Computed values

At the r²SCAN level, an ordered alloy with Ru on 1 of 16 Cu sites in Cu (space group Fm-3m) (neutral Cu15Ru cell of symmetry Im-3m, in tension along [110], other stresses relaxed) (remark: not checked against measurements; run without spin, though a magnetic state lies lower at the highest stress; earlier instabilities weren't tested) shows an ideal tensile strength (ITS, first local maximum in true stress) of 5.20 GPa, a critical engineering strain εc at peak tensile stress of 6.8 % and a change in ideal tensile strength relative to the pure host of -4.2 %. According to CCSD(T)//ωB97X-D3(BJ), gaseous BMe2(acac) (name: (acetylacetonato)dimethylborane) (remark: not checked against measurements) has a vertical ionization energy of 8.79 eV, a first adiabatic ionization energy of 8.11 eV, a vertical electron affinity of 0.20 eV, an EA_adiab of 0.62 eV and a VDE of the anion of 0.83 eV. At the GGA-PBEsol level, LiNbO3 (space group R3c), 180° domain boundary on (11-20) (the Y wall, at -1% biaxial strain across the polar axis) (remark: not checked against measurements) shows a domain wall formation energy (DWE) of 150.2 mJ/m², a domain-wall sideways-motion barrier per unit area (entire wall advancing one step) of 35.6 mJ/m² and a difference in polarization between the domains on either side of the wall of 164.2 μC/cm2. At the r²SCAN level, yttrium-site tin in cubic yttrium sesquioxide (on the Y site with 6 O neighbours at a mean 2.28 Å, net spin 0 μB at charge -1 and 1 μB at charge -2) (remark: one charge is never the lowest (negative U); this method missed its lab check) shows a trap level Et − Ev (2-/1-) of 4.64 eV and a trap depth Ec − Et (2-/1-) of 0.03 eV. According to r2SCAN+rVV10, Mo on W's site in free-standing monolayer WSe2 (2H) under 2% biaxial compression (remark: a lower bound, as the guest's own compounds aren't counted; not checked against measurements) has a formation energy in charge state 0, W-rich conditions, with Mo in equilibrium with bcc Mo of -0.43 eV and a formation energy in charge state 0, Se-rich conditions, with Mo in equilibrium with bcc Mo of -2.02 eV. At the HSE level, N_O point defect close to the interface of amorphous Al2O3 on amorphous InGaZnO4 (2.6 Å into the amorphous Al2O3 from interface 2, at a site bonded to 2 Al) (remark: one site in one model; one charge is only metastable; includes a wider rearrangement of the stack; not converged with the cell's size; an unsure charge correction; its depth differs with its charge; this method missed its lab check) shows a (+4/+3) charge transition level above the VBM of amorphous InGaZnO4 of 2.88 eV, a trap level (+4/+3) below EC of a-InGaZnO4 of -0.26 eV, a (+4/+3) charge transition level above the VBM of amorphous Al2O3 of 2.66 eV and a trap level (+4/+3) below EC of a-Al2O3 of 2.78 eV. According to RPBE on rescaled rev-vdW-DF2 geometries, H in place of one Si atom 2.8 Å below the Si/Ti-terminated C54-TiSi2(131) surface (axes a < b < c, H sits at the side of the vacancy, whose formation is included) (remark: the same calculation in rev-vdW-DF2 missed its lab check on pure metals; metastable, as a structure with a displaced host atom lies lower) has a substitution energy of H for Si, H from gaseous ½ H2, Si returned to solid Si of 2.11 eV and a segregation energy ΔE_seg referenced to a like site 4.6 Å beneath the surface (negative values favour this site) of -0.09 eV. According to HSE, interstitial H in the near-interface region of the HfO2/GaN(0001) system (1.0 Å into the amorphous HfO2 from interface 1, the Ga face, (0001), of GaN against HfO2, bonded to 1 O at charge +1, bonded to 2 Hf at charge -1, Fermi level at the VBM of GaN, against H2 molecules) (remark: one site in one model; the H stays a proton, with its electrons on the stack's own atoms; not checked against measurements) has a formation energy for a defect charge of 0 of 1.56 eV. According to r²SCAN, N on As's site at the B core of the 30° Shockley partial in BAs (space group F-43m) (Burgers vector 1/6⟨112⟩, line along ⟨110⟩, glide plane (111), core structure: glide set, with its core atoms paired along the line, one defect per 13.5 Å of line) (remark: this method missed its lab check in Si; the clean dislocation would itself be charged) has a binding energy to the dislocation in charge state 0 (positive = attractive) of 0.73 eV. At the HSE level, interstitial-type O defect near the interface of an orthorhombic Hf0.5Zr0.5O2(100) layer on non-crystalline SiO2 (1.0 Å into the amorphous SiO2 from interface 2, bonded to 1 O at charge +2, bonded to 1 Hf + 1 Si at charge -2) (remark: one site in one model; the defect moves or rebonds away from this site; its depth differs with its charge) shows a total spin moment in charge state -2 of 0.00 μ_B, a nearest-neighbor distance of the O atom, to Si, charge state -2 of 1.566 Å and an IAO charge of the O atom, charge state -2 of -0.87 e. At the DD-RSH-CAM level, Pd on Si's site in Si2CN4 (space group Aea2) (remark: a charge may not be stable; the carriers may be the host's own) shows a lowest stable net charge of -4 e. According to r²SCAN, Ga on Al's site next to Y on Al's site in α-Al2O3 (space group R-3c) (in its lowest form at each charge) (remark: not checked against measurements) has a defect relaxation volume for q = 0 of 16.2 Å3, a strain derivative of the formation energy in charge state 0 under tensile biaxial strain in the (001) plane of -521 meV/% and a ∂E_form/∂ε for [100] uniaxial loading with free lateral relaxation, tensile strain positive, charge 0 of -184 meV/%.